Computed values

| Crystal | Symmetry | Theory | Result |
|---|---|---|---|
| cubic V₃AuC | Pm-3m | DFT (r2SCAN) | Curie–Weiss θ -217 K |
| triclinic C₁₇H₁₄N₂O₃ | P-1 | r²SCAN+rVV10 | minimum H–O interatomic distance 1.01 angstrom; minimum C–H interatomic distance 1.08 angstrom; minimum C–O interatomic distance 1.22 angstrom; minimum C–N interatomic distance 1.34 angstrom; first-neighbor distance r(C–C) 1.38 angstrom |
| orthorhombic Ca₂Cu₃Zn₄ | Fmmm | DFT (r2SCAN) | free-carrier plasma frequency 5.23 eV; rms band velocity at the Fermi level 6.74 ×10⁵ m/s; ρλ 12.9 ×10⁻¹⁶ Ω m²; smallest intraband plasma frequency 5.06 eV; max. plasma freq. 5.39 eV; ρ0λ along the best axis 12.5 ×10⁻¹⁶ Ω m² |
| monoclinic C₁₀H₁₇Br₂N₃ | P2₁ | r²SCAN+rVV10 | modulus of rigidity (G) 6.3 GPa; Young's modulus 16.1 GPa; Poisson coefficient 0.29; calculated density 1.78 g/cm3; modulus of hydrostatic compression 12.3 GPa; universal anisotropy index (5G_V/GR + KV/KR − 6) 0.70 |